{"formula": "Y on an InAs(100) substrate", "xc": "r²SCAN", "interface energy per unit area [J m-2]": -3.17}
{"formula": "Ba on Ga2AsP(110)", "xc": "r²SCAN", "interface energy per unit area [J m-2]": -2.10}
{"formula": "NbB2 on a Ga2AsP(001) substrate", "xc": "r²SCAN", "interface energy per unit area [J m-2]": 1.13}
{"formula": "LaSi on an AlGaAs2(001) substrate", "xc": "r²SCAN", "interface energy per unit area [J m-2]": -0.463}
{"formula": "PdIn on InP(110)", "xc": "r²SCAN", "interface energy per unit area [J m-2]": 0.796}
{"formula": "AuAl2 on an InGaP2(001) substrate", "xc": "r²SCAN", "interface energy per unit area [J m-2]": 0.707}
{"formula": "Ta on a CdSe(0001) substrate", "xc": "r²SCAN", "interface energy per unit area [J m-2]": 0.121}
{"formula": "Sc5Si3 on a SiGe(110) substrate", "xc": "r²SCAN", "interface energy per unit area [J m-2]": 0.542}